Calculated properties

HSE06 predicts that NbCoGa2 (space group #123) (-3% uniaxial strain along [100]) has a mean density of states in a window of roughly ±0.2 eV centred on EF of 0.305 states/eV per atom, a spin polarization near the Fermi level of -35.36 %, a largest atomic spin magnetic moment of 1.299 μ_B, an E_strain of 8.615 meV/atom and a uniaxial stress (+ tensile, − compressive) of -6.789 GPa.
r²SCAN-L predicts that IrPt2Pd (space group #123) (on the lattice of CoPt2Pd) (remark: doubtful) has a mean density of states in a window of roughly ±0.2 eV centred on EF of 1.708 states/eV per atom.